Computed values

HSE06 gives La on Zr's site next to interstitial H in HfZrO4 in Pc (polar orthorhombic phase, Hf and Zr in alternate (001) planes, charge -1, spin 1/2, about C1 symmetry, nucleus: H with 1 O at 0.97 Å, 1 Hf at 2.36 Å, 1 Zr at 2.43 Å and 1 La at 2.94 Å, part of the defect, 2.43 Å from the atom with the most spin) (remark: this charge is never the stable one) an isotropic ¹H hyperfine coupling a of 4.85 MHz, an axial ¹H hyperfine coupling b (A∥ = a + 2b) of 2.47 MHz, a net spin on the atom (in its Voronoi cell) of 0.006 electrons and a net s spin on the atom (in its PAW sphere) of 0.001 electrons. DD-PBE0 on HSE06 geometries gives the complex formed by hafnium replacing yttrium and interstitial hydrogen in cubic yttrium oxide (charge +1, spin 1/2, on the Y site with 6 O at a mean 2.28 Å, about C1 symmetry, nucleus: H with 6 O at 2.38 to 2.59 Å and 4 Y at 2.41 to 2.49 Å, part of the defect and with the most spin) (remark: this charge is never the stable one) an isotropic ¹H hyperfine coupling a of 1138 MHz, an axial ¹H hyperfine coupling b (A∥ = a + 2b) of 1.09 MHz and a net spin on the atom (in its Voronoi cell) of 0.631 electrons. HSE06 gives the complex formed by hafnium replacing aluminum and interstitial hydrogen in theta-alumina (charge -1, spin 1/2, on the Al site with 6 O at a mean 1.93 Å, about Cs symmetry, nucleus: H with 2 Al at 1.77 Å and 1 Hf at 1.96 Å, part of the defect, 1.96 Å from the atom with the most spin) an isotropic ¹H hyperfine coupling a of -24.5 MHz, an axial ¹H hyperfine coupling b (A∥ = a + 2b) of 7.83 MHz, a net spin on the atom (in its Voronoi cell) of 0.107 electrons, a net s spin on the atom (in its PAW sphere) of -0.006 electrons and a net p spin on the atom (in its PAW sphere) of 0.003 electrons. r²SCAN on HSE06 geometries gives the complex formed by titanium replacing hafnium and interstitial hydrogen in o-hafnium oxide in Pca21, no. 29 (charge -2, spin 1/2, about C1 symmetry, nucleus: H with 3 Hf at 1.95 to 2.54 Å and 2 O at 2.12 to 2.14 Å, part of the defect, 2.62 Å from the atom with the most spin) (remark: the electron may be partly the host's own) an isotropic ¹H hyperfine coupling a of -1.58 MHz, an axial ¹H hyperfine coupling b (A∥ = a + 2b) of 4.80 MHz and a net spin on the atom (in its Voronoi cell) of 0.008 electrons. HSE06 predicts that the complex formed by gallium replacing aluminum and interstitial hydrogen in wurtzite aluminum nitride in P63mc, no. 186 (charge 0, spin 1/2, about Cs symmetry, nucleus: H with 3 Al at 1.97 Å and 3 N at 2.11 to 2.12 Å, part of the defect and with the most spin) (remark: this charge is never the stable one) has an isotropic ¹H hyperfine coupling a of 1163 MHz, an axial ¹H hyperfine coupling b (A∥ = a + 2b) of -0.18 MHz, a net spin on the atom (in its Voronoi cell) of 0.545 electrons, a net s spin on the atom (in its PAW sphere) of 0.304 electrons and a net p spin on the atom (in its PAW sphere) of 0.002 electrons. PBEsol on HSE06 geometries predicts that P on Si's site next to interstitial H in 3C-SiC in F-43m (3C polytype, charge +1, spin 1/2, about C3v symmetry, nucleus: H with 1 C at 1.09 Å and 1 P at 1.72 Å, part of the defect, 1.72 Å from the atom with the most spin) (remark: this charge is never the stable one) has an isotropic ¹H hyperfine coupling a of -4.05 MHz, an axial ¹H hyperfine coupling b (A∥ = a + 2b) of 10.5 MHz and a net spin on the atom (in its Voronoi cell) of 0.035 electrons. HSE06 predicts that the complex formed by aluminum replacing titanium and interstitial hydrogen in rutile titanium dioxide in P42/mnm, no. 136 (charge -1, spin 1/2, about C1 symmetry, nucleus: H with 1 O at 0.98 Å, part of the defect, 5.56 Å from the atom with the most spin) has an isotropic ¹H hyperfine coupling a of 0.00 MHz, an axial ¹H hyperfine coupling b (A∥ = a + 2b) of 0.38 MHz and a net spin on the atom (in its Voronoi cell) of 0.000 electrons. HSE06 predicts that the complex formed by indium replacing tin and interstitial hydrogen in rutile tin dioxide (charge +1, spin 1/2, about C1 symmetry, nucleus: H with 1 O at 0.98 Å, part of the defect, 3.47 Å from the atom with the most spin) has an isotropic ¹H hyperfine coupling a of 0.03 MHz, an axial ¹H hyperfine coupling b (A∥ = a + 2b) of 1.65 MHz and a net spin on the atom (in its Voronoi cell) of 0.000 electrons. HSE06 predicts that the complex formed by a missing phosphorus atom and interstitial hydrogen in cubic indium phosphide in F-43m, no. 216 (charge +1, spin 1/2, about Cs symmetry, nucleus: H with 2 In at 2.03 Å, part of the defect, 3.34 Å from the atom with the most spin) (remark: this charge is never the stable one) has an isotropic ¹H hyperfine coupling a of 47.4 MHz, an axial ¹H hyperfine coupling b (A∥ = a + 2b) of 2.59 MHz, a net spin on the atom (in its Voronoi cell) of 0.095 electrons and a net s spin on the atom (in its PAW sphere) of 0.012 electrons. HSE06 predicts that the complex formed by a missing boron atom and interstitial hydrogen in cubic boron nitride (charge +1, spin 3/2, about C3v symmetry, nucleus: H with 1 N at 1.03 Å, part of the defect, 2.04 Å from the atom with the most spin) (remark: a state with opposed spins is lower; not HSE06's ground state) has an isotropic ¹H hyperfine coupling a of -2.97 MHz, an axial ¹H hyperfine coupling b (A∥ = a + 2b) of 4.68 MHz, a net spin on the atom (in its Voronoi cell) of 0.082 electrons, a net s spin on the atom (in its PAW sphere) of -0.002 electrons and a net p spin on the atom (in its PAW sphere) of 0.009 electrons. r²SCAN on HSE06 geometries gives the complex formed by manganese replacing gallium and interstitial hydrogen in alpha-gallium nitride (charge +1, spin 2, about Cs symmetry, nucleus: H with 1 N at 1.01 Å and 1 Mn at 1.94 Å, part of the defect, 1.94 Å from the atom with the most spin) an isotropic ¹H hyperfine coupling a of -5.45 MHz, an axial ¹H hyperfine coupling b (A∥ = a + 2b) of 13.3 MHz and a net spin on the atom (in its Voronoi cell) of 0.091 electrons.